Simulation summary

When ZrNbMoP3 [R3] is calculated with PET-MAD-S 1.6 (machine-learned potential), the Voigt–Reuss–Hill shear modulus is 112.8 GPa, the Hill-averaged Young's modulus is 272.8 GPa, the C11 is 245.7 GPa, the C12 is 83.19 GPa, the C13 is 106.2 GPa and the C33 is 353.9 GPa.
When Heusler AlFe₂V is calculated with WC, the atomic volume is 11 Å³ per atom.